{"compound": "Fe2PtPd(110) slab", "space_group": "Pmmm", "system": "8.7 Å film", "method": "DFT-LDA", "N(E) within ~0.2 eV of EF [states/eV per atom]": 0.932, "electron spin polarization in an energy window around EF [%]": -63.77, "max. atomic spin moment ms [μB]": 3.056}
{"compound": "tantalum mononitride (TaN)", "system": "(11-20)-oriented film, about 10 Å thick", "method": "DFT-LDA", "N(E) within ~0.2 eV of EF [states/eV per atom]": 0.448}
{"compound": "bcc indium metal(001) slab", "system": "9.3 Å film", "method": "DFT (PBEsol)", "remark": "doubtful", "N(E) within ~0.2 eV of EF [states/eV per atom]": 0.471}
{"compound": "rock-salt lanthanum monoarsenide", "method": "PW91+SOC", "remark": "doubtful", "N(E) within ~0.2 eV of EF [states/eV per atom]": 0.098}